{"formula": "TaCr3Al2C2", "sg": "P3m1", "case": "neutral O interstitial, periodic cell with 32 atoms", "xc": "hybrid DFT (HSE06)", "remark": "doubtful: the average over energy may be far from the value at the Fermi level itself, and can even change the other way", "DOS within ~0.4 eV of EF [states/eV per atom]": 0.353}
{"formula": "C15 LuRh2", "sg": "Fd-3m", "xc": "mBEEF", "DOS within ~0.4 eV of EF [states/eV per atom]": 0.697}